Computed values

the alpha-TiO (010) surface in C2/m, no. 12 (4.1 Å thick film) was studied in DFT-PBEsol, where its workfunction equals 2.75 eV. Experimentally, TiO (phase not stated) has a work function of 4.7 eV (photoemission spectroscopy).

The (001) surface of Fe2As in P4/nmm (5.8 Å film) was studied in DFT-PBEsol, where its workfunction equals 4.26 eV.

the half-Heusler SnAuSc (110) surface in F-43m, no. 216 (11.3 Å thick film) was studied in DFT-PBEsol, where its workfunction equals 4.21 eV.

Within DFT-r2SCAN, the delta′-Ti$_2$N (001) surface in I4$_1$/amd, no. 141 (4.4 Å thick film) is found to have a workfunction of 3.29 eV.

the Si-II (001) surface (4.6 Å thick film) was studied in RPBE, where its workfunction equals 3.97 eV. As measured, Si (Fd-3m) has a work function of 4.85 eV (single crystal, (001) face, 2x1 reconstructed clean surface).

the SnCu$_3$ (0001) surface in P6$_3$/mmc, no. 194 (6.5 Å thick film) was studied in r²SCAN+D3(BJ), where its workfunction equals 4.60 eV.

the MoWN$_2$ (11-20) surface in P3m1, no. 156 (4.4 Å thick film) was studied in DFT-PBEsol, where its workfunction equals 3.71 eV.

the Nb$_3$ZrC$_4$ (11-20) surface in R-3m, no. 166 (8.0 Å thick film) was studied in DFT-PBE, where its workfunction equals 3.59 eV.

Within DFT-PBEsol, the (010) surface of PdAuSn8 in C222 (11.7 Å film) is found to have a workfunction of 4.09 eV.

Within DFT-r2SCAN, a (001) film of Rh2Al9 (about 9 Å thick, with Pt for the outermost Al) is found to have a workfunction of 4.57 eV.

Within DFT (LDA), the NiFeB$_2$ (010) surface in Pmn2$_1$, no. 31 (10.1 Å thick film) (remark: doubtful) is found to have a workfunction of 4.79 eV.

A slab cut parallel to the (110) plane of AlNi (t ≈ 8 Å, outermost Al atoms replaced with Ti) was studied in revPBE, where its workfunction equals 3.95 eV.